NbVB2C (R3m) / DFT-PBEsol / magnetic moment 0.00 μ_B/atom
Zn2SiSe4 (I-4) / r²SCAN+rVV10 / cell volume per atom 22.8 Å3/atom
ZrAg2 (10-10) (P6/mmm) / DFT-r2SCAN / vacuum work function 4.48 eV
AgCuIn2S4 (I-4) / r²SCANh / magnetic moment 0.00 μ_B/atom